CuAl2-type FeZr2, double counting: fixed, kelvin: 600 | PBEsol+DMFT at 600 K with a fixed double counting | magnetic-ion contribution to the states at the poorer edge of the DMFT gap (0 if there is no gap or a wide band sets it) 0.0 %
TlNbO3 [C2/m] | r²SCAN | volume 16.7 Å³ per atom
RuCr3Li2O8 [R3m, rhombohedral] | r²SCAN | net spin moment 0.00 μ_B/atom
CuCs2Br2Cl2 [I4/mmm, tetragonal] | r²SCAN+rVV10 | volume 31.4 Å³ per atom
Sc2PtAl3 [R-3m] | r²SCAN | volume 17.2 Å³ per atom
AlPtLi2 [F-43m, cubic] | the RPA on formation and cohesion (on PBEsol's orbitals) | formation energy from exact exchange plus RPA correlation (EXX+RPA) -0.68 eV atom⁻¹
Ag2Pt3Tm [R3m, rhombohedral] | r²SCAN | crystallographic density D_x 15.01 g/cm^3 | ΔE vs. competing phases 149 meV atom⁻¹ | total density of states (TDOS) at E_F 0.33 per eV per atom
SnHf2S6 [P-3m1, trigonal] | r²SCAN+rVV10 | net spin moment 0.00 μ_B/atom
CdAgF5 [P-1, triclinic] | r²SCAN | net spin moment 0.00 μ_B/atom
BaSb2O4 [C2/c, monoclinic] | diffusion Monte Carlo on cohesion (with LDA's fixed nodes, against r²SCAN+rVV10) | ΔE_coh (DMC − DFT) -0.19 eV atom⁻¹
Co2Sr7O10 [Immm, orthorhombic] | r²SCAN | theoretical lowest direct bandgap 0.34 eV
Ag3F8 [P-1, triclinic] | r²SCAN | crystallographic density D_x 4.75 g/cm^3 | E_coh 2.63 eV atom⁻¹
PaNS [P4/nmm, tetragonal] | r²SCAN | formation energy per atom -2.12 eV atom⁻¹
V4CeSi2N2 [Cmmm, orthorhombic] | GGA-PBE | compression modulus 181 GPa
Ir4Co7Mn5Zr4 [I-4, tetragonal] | r²SCAN | theoretical bandgap energy 0.00 eV
Na2Po [Fm-3m] | r²SCAN+rVV10 | crystallographic density D_x 4.15 g/cm^3 | ΔE vs. competing phases -153 meV atom⁻¹ | E_coh 2.51 eV atom⁻¹; vs experimental value: density 4.08 g/cm³ (fluorite type, calculated from lattice parameter)
TiRbI3 [P6_3/mmc, hexagonal] | r²SCAN+rVV10 | formation energy per atom -1.24 eV atom⁻¹
LaAgAl [Pnma] | r²SCAN | crystallographic density D_x 6.36 g/cm^3 | ΔE vs. competing phases 39 meV atom⁻¹ | E_coh 3.86 eV atom⁻¹ | total density of states (TDOS) at E_F 0.78 per eV per atom
YNaO2 [C2/c, monoclinic] | HSE | net spin moment 0.00 μ_B/atom
ZnRh2Ba [R-3m, rhombohedral], compare: structure | LDA against the same structure | LDA energy relative to the lower-energy structure reported for its trial -32 meV atom⁻¹
Ga2Lu2SrO7 [I4/mmm, tetragonal] | r²SCAN | crystallographic density D_x 8.20 g/cm^3 | ΔE vs. competing phases 115 meV atom⁻¹ | E_coh 5.93 eV atom⁻¹
MgEuAsF [P4/nmm, tetragonal] | r²SCAN (remark: the magnetic order is undecided) | net spin moment 1.75 μ_B/atom
PdBa2H4 [P2_1/m, monoclinic] | r²SCAN | net spin moment 0.00 μ_B/atom
Fe4LaSr3O12 [R-3c, rhombohedral] | r²SCAN+U | crystallographic density D_x 5.85 g/cm^3 | ΔE vs. competing phases -1 meV atom⁻¹ | total density of states (TDOS) at E_F 0.13 per eV per atom